DFT results

compound, space group, case, functional, "on-site force constant (stiffest axis, with all other atoms held) [eV/Å²]", "on-site force constant (middle axis, with all other atoms held) [eV/Å²]", "on-site force constant (softest axis, with all other atoms held) [eV/Å²]"
diamond-cubic Ge, -, "Sn–N complex (Sn_Ge–N_Ge), at the measured lattice, charge 0, C3v symmetry, atom: the defect's N, with 3 Ge and 1 Sn as neighbours", DFT-r2SCAN, 7.98, 6.21, 6.19
ordered Hf0.5Zr0.5O2, "Pc, No. 7", "Sc–N complex (Sc_Hf–N_O), polar orthorhombic phase, Hf and Zr in alternate (001) planes, charge +2, at a 3-fold site of O, C1 symmetry, atom: the defect's N, with 2 O, 1 Sc and 1 Hf as neighbours", DFT-r2SCAN, 32.1, 16.3, 15.0